monoclinic GeSiN2O [Cm], neutral N monovacancy (next to 1 Ge and 2 Si), 30 atoms per supercell | PBEsol | net spin magnetisation per cell 1 μB | largest single-site spin moment (m_max) 0.054 μB
rhombohedral cadmium metastannate (CdSnO3) [R32], Sn-site Al, 1 of 6 replaced | PBE | net spin magnetisation per cell 1 μB | largest single-site spin moment (m_max) 0.098 μB